First-principles data

Calculations on a surface Al atom (bonded to 3 N, and to Cl of the adsorbate; 0.1 Å above the adsorbate-free surface's top heavy atom) beside reacted SiMe3Cl (split into C3H9Si (on Al and N) and Cl (on Al)) on bare AlN(10-10) (coverage 1.08 per nm²) with r²SCAN+rVV10 (remark: other products may be lower) yield a shortest bond length Al-N of 1.87 Å, a longest bond length Al-N of 1.95 Å and a bond length Al-Cl (to the adsorbate) of 2.16 Å.